compound; symmetry; case; theory; calculated band gap [eV]; observed
HfSn₃S₃Se₅; #156; +1.5% uniaxial strain along [11-20]; r2SCAN+D3(BJ); 0.8; -
wurtzite GaN; #186; +4.5% shear strain between [0001] and [1-100]; DD-r2SCANH; 3.4; unstrained GaN (P63mc): band gap = 3.44 eV (direct)